Formula; System; Method; Maximum Cl-La-N angle [degrees]
gaseous LaCl3(NH3)⁻; doublet, anion of: amminetrichlorolanthanum; ωB97X-D3(BJ); 172